Simulation summary

| Formula | Space group | Method | Length of lattice vector a [Å] | Lattice parameter c [Å] | ρ_calc [g/cm^3] | Mean nearest-neighbor separation [Å] | Minimum distance from Ga to its nearest neighbors [Å] | Longest Ga bond length in the first coordination shell [Å] |
|---|---|---|---|---|---|---|---|---|
| ordered Ga0.5Al0.5Sb | R3m | GGA-PBE | 4.402 | 21.55 | 4.686 | 2.694 | 2.693 | 2.695 |